{"formula": "NiCl2 adsorbed on Ni(111)", "xc": "rev-vdW-DF2", "shortest bond from adsorbate Ni to surface Ni [Å]": 2.31, "shortest bond from adsorbate Cl to surface Ni [Å]": 2.27, "longest Ni-Cl bond length within the adsorbate [Å]": 2.18}